DFT results

B2 iron rhodium(110) slab (Pm-3m), film 12.6 angstroms in thickness / PBEsol / surface energy 2.3 J/m²
cadmium mercury zinc sulfide (CdHg2ZnS4) (Cm), (010) facet, film 4.1 angstroms in thickness / PBE / average distance from each atom to its closest neighbor 2.388 Å / film thickness (nucleus to nucleus) 2.779 Å / minimum distance between any two atoms 2.270 Å
MgGeO3 (magnesium metagermanate) (C2/m) / PBE / lattice parameter a 12.12 Å / b-axis length 3.040 Å / length of lattice vector c 6.163 Å / theoretical density 4.412 g/cm^3 / average distance from each atom to its closest neighbor 1.869 Å / lattice parameter β (conventional cell) 106.1 °; vs measured: MgGeO3 (ilmenite, R-3): density = 4.97 g/cm³
Ga3AlIn2N6 (P31m) / PBEsol (remark: without LO-TO splitting) / highest Γ-point phonon frequency 725 cm-1
zinc-blende gallium(III) antimonide(110) slab (F-43m), film 4.3 angstroms in thickness / r2SCAN / electron affinity χ 3.9 eV; vs measured: electron affinity = 4.06 eV (single crystal, (110) face, photoelectric threshold minus gap)
TiWRu2 (P4/mmm) / PBEsol / D(E) averaged from about 0.2 eV below to about 0.2 eV above EF 0.717 states/eV per atom / avg. Fermi velocity vF 4.504 10⁵ m/s
PbO (plumbous oxide) (P4/nmm), 2D form, 2 ML / LDA / electron affinity χ 2.9 eV
GeCSi4 (P-1) / PBEsol / calculated bandgap 0.3 eV
CuPt-ordered InP0.5As0.5(11-20) slab, film 4.2 angstroms in thickness / HSE06 / calculated lowest direct band-gap energy E_dir 2.418 eV
AsSbCl3I3 (P3), 2D form, 1L nanosheet / PBE+D3(BJ) / cleaving energy 0.2 J/m²
beryllium titanium boride (BeTiB) (P-6m2), (11-20) facet, film 8.2 angstroms in thickness / LDA / D(E) averaged from about 0.2 eV below to about 0.2 eV above EF 0.578 states/eV per atom
monoclinic cobalt monogermanide (C2/m) / r2SCAN / mean atomic volume 13 Å3/atom